Computed values

Crystal  Space group  System  Functional  Remark  Result
gas-phase DI channel e⁻ + GeCl3(OAc) → 2e⁻ + GeCl2(OAc)⁺ + Cl  -  -  r2SCAN-D4//ωB97X-D3(BJ)  not checked against measurements  reaction threshold energy from thermochemistry at 0 K 10.92 eV
clean (0001) surface of ruthenium  -  pentanenitrile adsorbed, 1.01 nm² cell  r2SCAN+rVV10  -  shortest distance from the molecule's N to the surface's Ru 2.03 Å; shortest distance from the molecule's C to the surface's Ru 2.16 Å; max. Δd/d0 of the molecule's C-N bonds on adsorption 16 %; net Bader charge of the adsorbed molecule -0.85 e
wurtzite ZnO with 25% Be on the cation sublattice  -  (0001) film at -2% biaxial strain, one quasi-random Zn36Be12O48 cell  HSE06 on r2SCAN+rVV10 geometries  this method missed its lab check  calculated bandgap energy (counting any defect levels) 3.42 eV
gas-phase DI process e⁻ + V(OH)3 → 2e⁻ + V(OH)2⁺ + OH  -  -  B2GP-PLYP-D3(BJ)//ωB97X-D3(BJ)  not checked against measurements  reaction threshold energy from thermochemistry at 0 K 11.44 eV
amorphous indium-gallium oxide (1:5 In:Ga)  -  O atom (bonded to 1 In and 2 Ga at 1.79 to 2.15 Å), defect-free, quenched sample 1  LAK on r2SCAN geometries  such values missed their lab check; a learned potential made the glass  ¹⁷O C_Q 4.96 MHz
zinc-blende GeSi  F-43m  Fe on Si's site  DD-RSH-CAM  less sure for a partly filled d or f shell; this method missed its lab check  (0/-) thermodynamic transition level above the valence band edge 0.49 eV; (0/-) thermodynamic transition level below the conduction band edge 0.52 eV
gas-phase dissociative ionization e⁻ + AuMe(CO) → AuMe + CO⁺ + 2 e⁻  -  -  B2GP-PLYP-D3(BJ)//ωB97X-D3(BJ)  not checked against measurements  reaction threshold energy from thermochemistry at 0 K 15.51 eV
the gas-phase addition MoOCl3 + SiH4 → MoH(SiH3O)Cl3  -  -  transition-state theory with Eckart tunneling on ωB97M-V//ωB97X-D3(BJ)  not checked against measurements; may be far slower at low pressure  log10(k∞/cm³ molecule⁻¹ s⁻¹) at 100 °C -24.2; log10(k∞/cm³ molecule⁻¹ s⁻¹) at 200 °C -22.0; log10(k∞/cm³ molecule⁻¹ s⁻¹) at 300 °C -20.5; log10(k∞/cm³ molecule⁻¹ s⁻¹) at 400 °C -19.5
zinc-blende CdTe  F-43m  As on Te's site next to interstitial H, charge 0, C3v symmetry, local vibrational mode: the 3rd highest of 3, mostly of atoms other than the defect's H, 2-fold degenerate  r²SCAN  -  mode kinetic energy fraction on As at 1.53 Å from the defect's H 0.71; mode kinetic energy fraction on the top contributor of 3 nearby Cd atoms 0.09; fractional contribution of a nearby cadmium atom to the kinetic energy of the mode (2nd highest of 3 such contributions) 0.09; fraction of the mode's kinetic energy on a nearby Cd atom (3rd largest contribution among 3 such atoms) 0.09; proportion of the vibrational mode's kinetic energy localised on the hydrogen of the defect 0.02
a-SiO2 with an OH site density of 4.1 sites/nm²  -  reaction [C5H9O2]* + MoO2Cl2 → Cl* + [C5H9O2]MoO2Cl at a full inhibitor layer of pivalic acid (bound by tBuCOOH + OH* → C5H9O2* + H2O; 2.8 per nm²), less one molecule per cell,, 1.45 nm² cell, gas at 10 Pa  transition-state theory on HSE06-D3(BJ)//r2SCAN+rVV10  not checked against measurements; one patch of a glass that a learned potential made; the slab has a lower form; with estimated vibrations  log10 of the first-order rate constant for reaction of the adsorbed species, in s⁻¹, at 400 °C -0.9
amorphous In-Ga-Zn-O (In:Ga:Zn = 1:4:1)  -  O atom (bonded to 1 In, 1 Ga and 2 Zn; 3.33 Å from the defect) at an O vacancy (charge 0; the missing O was bonded to 1 In and 1 Ga; nearest metals Ga at 1.6 Å, In at 1.7 Å, Ga at 2.8 Å, Zn at 3.0 Å and Ga at 3.7 Å)  r²SCAN  not checked against measurements; a learned potential made the glass; with the core hole its sign may differ  initial-state O 1s binding energy relative to the average for oxygen in the defect-free film 0.41 eV; O 1s BE shift (initial state only, same atom, defective minus pristine) -0.21 eV
wurtzite Al0.75Sc0.25N with Y on 8.33% of the cation sites  -  (0001) film at +2% biaxial strain, one quasi-random Al32Sc12Y4N48 cell  r2SCAN+rVV10  not checked against measurements  lattice parameter a 3.349 Å; c 4.911 Å
reaction SiCl2CH3* → SiClCH3* + Cl* on Si-terminated ZrSi2(021) (axes c < a < b)  -  -  harmonic transition-state theory on optB88-vdW//rev-vdW-DF2  the same calculation in rev-vdW-DF2 missed its lab check on barriers; the barrier may be too low, as DFT didn't follow the whole path  log10(k1/s⁻¹), forward step, T = 200 °C 7.8; log10(k1/s⁻¹), forward step, T = 300 °C 8.6; log10(k1/s⁻¹), forward step, T = 400 °C 9.2; base-10 logarithm of the per-site reverse rate constant in s⁻¹ at 300 °C and unit coverages 4.6
one titanium atom incorporated on the silicon sublattice in the outermost plane of the silicon-terminated (111) face of NiSi2  -  Ti relaxes off the site  rev-vdW-DF2  -  Δz of Ti from the topmost clean-surface atoms (positive outward) -2.15 Å; off-site displacement of Ti 2.15 Å; nearest Ti–Si separation 2.48 Å; nearest Ti–Ni separation 2.70 Å; Bader charge of the titanium atom 1.09 e; max. host atom displacement 0.27 Å
the aqueous conversion of [Cd(NH2OH)2(H2O)5]²⁺ (distorted pentagonal bipyramidal, singlet, ligand bound by 1 O on N and 1 amine N, protonated at O on N and amine N) to [Cd(NH2OH)2(H2O)4]²⁺ (octahedral, singlet, ligand bound by 2 amine N, protonated at O on N ×2)  -  balanced by liquid water; ligand, in any protonation state: hydroxylamine  ωB97M-V/SMD//B3LYP-D4 with no outer waters  not checked against measurements  standard-state Gibbs free energy change (25 °C) -8.4 kJ mol⁻¹
noncentrosymmetric orthorhombic Pca2₁ polymorph of ZrO2  -  (101) film at +2% biaxial strain, single domain, axis 1 the long one and 3 along the polarization as counted from fluorite  GGA-PBEsol  not checked against measurements  elastic stiffness C11 305 GPa; elastic stiffness C22 373 GPa; elastic stiffness C33 358 GPa; elastic stiffness C23 115 GPa; elastic stiffness C13 88 GPa; elastic stiffness C12 105 GPa
gaseous Si(NMe2)3  -  name: tris(dimethylamido)silicon  B2GP-PLYP-D3(BJ)//ωB97X-D3(BJ)  not checked against measurements  vertical ionization potential 6.00 eV; first adiabatic ionization energy 4.80 eV; VEA -0.02 eV; electron affinity (adiabatic) 0.93 eV; vertical detachment energy (VDE) of the anion 1.71 eV
Mo(N(CH3)2) adsorbate on Mo5Si3(110) with Si termination  -  -  rev-vdW-DF2  -  nearest surface Si distance from adsorbate Mo 2.39 Å; nearest-neighbour distance from adsorbate Mo to surface Mo 3.07 Å; d(Mo–N) in the adsorbate 1.93 Å; d_max(C-N) within the adsorbate 1.46 Å
amorphous InGaZnO4  -  O atom (bonded to 2 In, 1 Ga and 1 Zn; 3.26 Å from the defect) at an O vacancy holding one H (charge +1; as H on metal; the missing O was bonded to 3 In and 1 Ga; nearest metals In at 1.9 Å, In at 2.1 Å, Ga at 2.4 Å, In at 2.4 Å and Ga at 3.3 Å)  HSE06 on r2SCAN geometries  such values missed their lab check; a learned potential made the glass; includes a lasting rearrangement of the glass  ¹⁷O C_Q 1.54 MHz
wurtzite Al0.67Sc0.33N(0001) capacitor with shorted TiN(001) electrodes  -  8 cation planes thick, ordered alloy with zigzag chains of the rarer cation, rock-salt TiN strained to fit the film, abrupt single-domain model, planes counted from the interface that the polarization points away from  r2SCAN+rVV10  not checked against measurements; the electrode is strained by up to 5.6%  layer-averaged cation Bader charge (cation layer 7) 2.22 e; layer-averaged cation Bader charge (cation layer 8) 2.14 e
gas-phase dissociation AlMe(hfac)⁺ → Al(hfac) + CH3⁺  -  hfac: hexafluoroacetylacetonato  ωB97M-V//ωB97X-D3(BJ)  not checked against measurements  dissociation energy D_0 5.80 eV
O vacancy near the interface of amorphous HfO2 on monolayer MoS2  -  3.1 Å into the amorphous HfO2 from interface 1, at a site bonded to 3 Hf, Fermi level at the VBM of monolayer MoS2, against O2 molecules  HSE06+D3(BJ)  one site in one model; not checked against measurements  ΔHf (q = +1) 3.33 eV
conversion of singlet octahedral [GaCl(OH)(H2O)4]⁺ to singlet trigonal bipyramidal [GaCl(OH)(H2O)3]⁺ in aqueous solution  -  balanced by liquid water  PBE0-D3(BJ)/SMD//B3LYP-D4 with no outer waters  not checked against measurements  standard-state Gibbs free energy change (25 °C) -4.9 kJ mol⁻¹
gaseous [V(NCO)4]2  -  -  ωB97M-V//PBE0-D3(BJ)  a ground state's spin is unsure  multiplicity (2S + 1) of the ground state 3